Cs4SrCaMg2Bi4 in I-42m was studied in MS1 (remark: doubtful: it includes the strain energy of another functional's geometry), where its ΔH_mix relative to Cs2SrMgBi2 (P-4m2) and Cs2CaMgBi2 (P-4m2) equals 0.751 meV per atom.